DFT results

According to DFT-LDA, trigonal ordered In0.75Ga0.25P0.25As0.75 (space group P3m1, #156) has a formation energy of -0.2 eV/atom. According to WC, orthorhombic AuCuNi2 (space group Cmmm, #65) has a formation energy of 0.2 eV/atom. At the r2SCAN meta-GGA level, TaNb2CN2 (space group Cm) shows a formation energy of -1.0 eV/atom. According to DFT (PBEsol), cubic F6Fr2GaNa (space group Fm-3m, #225) has a formation energy of -2.8 eV/atom. According to vdW-DF-cx, monoclinic AlAs2In2P (space group Cm, #8) (remark: doubtful: it includes the strain energy of another functional's geometry) has a formation energy of -0.3 eV/atom. At the PET-OMAD-S (machine-learned potential) level, tetragonal AgAl2CuTe4 (space group I-4, #82) shows a formation energy of -0.3 eV/atom. At the BEEF-vdW level, tetragonal ordered MgGe0.5Si0.5As2 (space group I-42m, #121) shows a formation energy of -0.2 eV/atom. At the PET-MAD-S 1.6 (machine-learned potential) level, tetragonal AlCs2H5 (space group P4/mmm, #123) shows a formation energy of -0.3 eV/atom.